DFT results

| crystal | space group | functional | bulk modulus [GPa] |
|---|---|---|---|
| tetragonal ZrSi4C5 | I-4, no. 82 | PET-OMAD-S (machine-learned potential) | 192 |
| orthorhombic PtCs2Cl2Br2 | Pmm2, no. 25 | PET-OMAD-S (machine-learned potential) | 10 |
| trigonal In3PAsSb | P3m1, no. 156 | PET-MAD-S 1.6 (machine-learned potential) | 53 |
| orthorhombic RhIr3Co2Ta2 | Fmmm, no. 69 | PBEsol | 315 |